compound; space group; system; method; result
Pt3NiGeSi3; #6; neutral H_i center, 32-atom simulation cell; r2SCAN; density of states within about 0.4 eV of the Fermi energy 0.276 states/eV per atom
YSi2TaO8; #119; neutral V_Si center (site 1 of 2), 36-atom supercell, elemental reference states; PBEsol; formation energy 10.96 eV
MoNi; -; (110) film, about 11 Å thick ({100} on the underlying cubic axes), with Pt for the outermost Ni; revPBE; calculated energy band gap 0.00 eV
CGeSi4; #44; (010) facet, film 7.2 angstroms in thickness; PBEsol; "avg. NN distance rNN 2.119 angstrom; extent of the slab's atomic coordinates along the surface normal 6.245 angstrom; shortest interatomic contact 1.853 angstrom"